Calculated properties

According to PBE+U, CaNdFeO4 (Cmc21) has a lattice parameter a of 5.439 angstrom, a lattice parameter b of 12.02 angstrom and a cell parameter along the c axis of 5.621 angstrom.

According to DFT (PBEsol), Al<sub>3</sub>Ga<sub>2</sub>InN<sub>6</sub> (P3m1) (ε_[0001] = -1%, uniaxial) has a lattice parameter a of 3.206 angstrom, a cell parameter along the c axis of 15.48 angstrom, a ρ<sub>calc</sub> of 5.050 g cm⁻³, a mean nearest-neighbour distance of 1.919 angstrom, a smallest first-neighbour distance of aluminum of 1.883 angstrom and a distance from Al to its farthest first-shell neighbor of 1.933 angstrom.

According to DFT (PBE), LaFe3B (Imma) has a lattice parameter a of 4.903 angstrom, a lattice parameter b of 7.660 angstrom and a cell parameter along the c axis of 8.044 angstrom.

According to PBE+D3(BJ), Re<sub>2</sub>W<sub>2</sub>Se<sub>7</sub>Te (P3m1) has a lattice parameter a of 3.336 angstrom, a cell parameter along the c axis of 25.34 angstrom, a ρ<sub>calc</sub> of 9.661 g cm⁻³ and a mean nearest-neighbour distance of 2.544 angstrom.

According to DFT (PBEsol), Ni<sub>3</sub>Mn<sub>2</sub>CrP<sub>3</sub> (Amm2) (-2% biaxial strain parallel to (010)) has a lattice parameter a of 3.369 angstrom, a lattice parameter b of 10.17 angstrom, a cell parameter along the c axis of 5.713 angstrom, a ρ<sub>calc</sub> of 7.308 g cm⁻³, a mean nearest-neighbour distance of 2.229 angstrom and a smallest first-neighbour distance of manganese of 2.327 angstrom.

At the DFT (PBEsol) level, RuNiGeSi (P21) (+1% uniaxial strain along [010]) shows a lattice parameter a of 4.616 angstrom, a lattice parameter b of 4.681 angstrom, a cell parameter along the c axis of 4.678 angstrom, a ρ<sub>calc</sub> of 8.558 g cm⁻³, a mean nearest-neighbour distance of 2.399 angstrom and a smallest first-neighbour distance of silicon of 2.402 angstrom.

According to PBE+D3(BJ), Cu<sub>2</sub>MgSr<sub>2</sub>Bi<sub>2</sub>O<sub>8</sub> (I4/mmm) (under 4.5 GPa pressure) has a lattice parameter a of 3.660 angstrom, a cell parameter along the c axis of 29.65 angstrom, a ρ<sub>calc</sub> of 7.295 g cm⁻³, a mean nearest-neighbour distance of 2.128 angstrom, a smallest first-neighbour distance of copper of 1.830 angstrom and a distance from Cu to its farthest first-shell neighbor of 1.830 angstrom.

At the DFT (PBE) level, Mn<sub>2</sub>LiS<sub>4</sub> (Fd-3m) shows a lattice parameter a of 9.854 angstrom, a ρ<sub>calc</sub> of 3.403 g cm⁻³, a mean nearest-neighbour distance of 2.345 angstrom, a smallest first-neighbour distance of sulfur of 2.343 angstrom and a distance from S to its farthest first-shell neighbor of 2.349 angstrom.

According to DFT (r2SCAN), AlInPSb (Pmm2) (-0.75% biaxial strain parallel to (010)) has a lattice parameter a of 4.181 angstrom, a lattice parameter b of 4.307 angstrom, a cell parameter along the c axis of 5.995 angstrom, a ρ<sub>calc</sub> of 4.532 g cm⁻³, a mean nearest-neighbour distance of 2.521 angstrom and a smallest first-neighbour distance of indium of 2.589 angstrom.

At the DFT (PBEsol) level, Ti<sub>2</sub>SrBaO<sub>6</sub> (Amm2) shows a lattice parameter a of 7.856 angstrom, a lattice parameter b of 5.594 angstrom, a cell parameter along the c axis of 5.606 angstrom, a ρ<sub>calc</sub> of 5.617 g cm⁻³ and a mean nearest-neighbour distance of 2.067 angstrom.

At the DFT (PBE) level, NiIr2Sn2 (I41/amd) shows a lattice parameter a of 3.951 angstrom and a cell parameter along the c axis of 22.49 angstrom.

At the DFT (PBE) level, AlIn<sub>2</sub>Sc<sub>2</sub>N<sub>5</sub> (I4mm) (ε_[001] = +2.4%, uniaxial) shows a lattice parameter a of 3.186 angstrom, a cell parameter along the c axis of 23.15 angstrom, a ρ<sub>calc</sub> of 5.887 g cm⁻³, a mean nearest-neighbour distance of 2.170 angstrom, a smallest first-neighbour distance of nitrogen of 2.057 angstrom and a distance from N to its farthest first-shell neighbor of 2.713 angstrom.

As measured, unstrained TiO2 (anatase, I41/amd) has a = 3.785, c = 9.513 Å (powder, diffraction database) and a density of 3.84 g/cm³. According to DFT (PBEsol), anatase TiO<sub>2</sub> (+0.75% biaxial strain parallel to (001)) has a lattice parameter a of 3.801 angstrom, a cell parameter along the c axis of 9.447 angstrom, a ρ<sub>calc</sub> of 3.887 g cm⁻³, a mean nearest-neighbour distance of 1.939 angstrom, a smallest first-neighbour distance of oxygen of 1.939 angstrom and a distance from O to its farthest first-shell neighbor of 1.975 angstrom.

When unstrained SnS (orthorhombic, Pnma) is measured, the density is 5.08 g/cm³. At the rev-vdW-DF2 level, β-SnS (Cmcm) (ε_[001] = -1.2%, uniaxial) shows a lattice parameter a of 4.109 angstrom, a lattice parameter b of 11.53 angstrom, a cell parameter along the c axis of 4.052 angstrom, a ρ<sub>calc</sub> of 5.217 g cm⁻³, a mean nearest-neighbour distance of 2.606 angstrom and a smallest first-neighbour distance of sulfur of 2.606 angstrom.

At the PBE+U level, Cr<sub>2</sub>As<sub>2</sub>O<sub>7</sub> (C2/m) shows a lattice parameter a of 7.325 angstrom, a lattice parameter b of 8.746 angstrom, a cell parameter along the c axis of 4.959 angstrom and a β (conventional cell) of 108.7 deg.

At the DFT (PBE) level, VNb<sub>2</sub>Ta<sub>3</sub>N<sub>6</sub> (Pm) (-3% biaxial strain parallel to (100)) shows a lattice parameter a of 5.916 angstrom, a lattice parameter b of 2.845 angstrom, a cell parameter along the c axis of 7.405 angstrom, a ρ<sub>calc</sub> of 11.75 g cm⁻³, a mean nearest-neighbour distance of 2.131 angstrom and a smallest first-neighbour distance of niobium of 2.139 angstrom.

In the lab, unstrained HfO2 (phase not stated) shows a density of 10.108 g/cm³ (X-ray diffraction). According to DFT (PBE), ferroelectric orthorhombic HfO<sub>2</sub> (ε_[100] = +3%, uniaxial) has a lattice parameter a of 5.426 angstrom, a lattice parameter b of 5.014 angstrom, a cell parameter along the c axis of 5.066 angstrom, a ρ<sub>calc</sub> of 10.14 g cm⁻³, a mean nearest-neighbour distance of 2.059 angstrom and a smallest first-neighbour distance of hafnium of 2.035 angstrom.

According to DFT (PBEsol), ordered In<sub>0.75</sub>Ga<sub>0.25</sub>P (Pmmm) (under 3 GPa pressure) has a lattice parameter a of 3.745 angstrom, a lattice parameter b of 3.768 angstrom, a cell parameter along the c axis of 10.76 angstrom, a ρ<sub>calc</sub> of 5.884 g cm⁻³, a mean nearest-neighbour distance of 2.676 angstrom and a smallest first-neighbour distance of phosphorus of 2.575 angstrom.

When unstrained Ge2Sb2Te5 (trigonal, P-3m1) is measured, the density is 6.35 g/cm³ (single crystal, X-ray density). At the DFT (PBEsol) level, Ge<sub>2</sub>Sb<sub>2</sub>Te<sub>5</sub> (Cm) (ε_[001] = -1.2%, uniaxial) shows a lattice parameter a of 13.24 angstrom, a lattice parameter b of 6.012 angstrom, a cell parameter along the c axis of 9.323 angstrom, a ρ<sub>calc</sub> of 6.388 g cm⁻³, a mean nearest-neighbour distance of 2.845 angstrom and a smallest first-neighbour distance of tellurium of 2.742 angstrom.

At the DFT (PBEsol) level, CdZnSeTe (P3m1) (-0.8% uniaxial strain along [11-20]) shows a lattice parameter a of 4.295 angstrom, a cell parameter along the c axis of 7.051 angstrom, a ρ<sub>calc</sub> of 5.699 g cm⁻³, a mean nearest-neighbour distance of 2.537 angstrom, a smallest first-neighbour distance of cadmium of 2.636 angstrom and a distance from Cd to its farthest first-shell neighbor of 2.803 angstrom.

At the DFT (PBE) level, CoTiP (Pnma) shows a lattice parameter a of 6.027 angstrom, a lattice parameter b of 3.551 angstrom and a cell parameter along the c axis of 6.844 angstrom.

At the DFT (PBE) level, ordered Cd<sub>0.5</sub>Zn<sub>0.5</sub>Te (R-3m) shows a lattice parameter a of 4.192 angstrom, a cell parameter along the c axis of 20.81 angstrom, a ρ<sub>calc</sub> of 6.811 g cm⁻³ and a mean nearest-neighbour distance of 2.943 angstrom.

In experiments on FeNi (tetrataenite, P4/mmm), the density is 8.28 g/cm³. At the DFT (PBEsol) level, FeNi (R-3m) shows a lattice parameter a of 2.470 angstrom, a cell parameter along the c axis of 12.21 angstrom, a ρ<sub>calc</sub> of 8.845 g cm⁻³ and a mean nearest-neighbour distance of 2.470 angstrom.

In experiments on unstrained HfFe2 (MgZn2 type (C14), P63/mmc), a = 4.978, c = 8.137 Å. According to DFT (PBE), C14 HfFe2 (P63/mmc) (+2.25% uniaxial strain along [0001]) has a lattice parameter a of 4.911 angstrom, a cell parameter along the c axis of 8.201 angstrom, a ρ<sub>calc</sub> of 11.25 g cm⁻³, a mean nearest-neighbour distance of 2.594 angstrom, a smallest first-neighbour distance of iron of 2.433 angstrom and a distance from Fe to its farthest first-shell neighbor of 2.500 angstrom.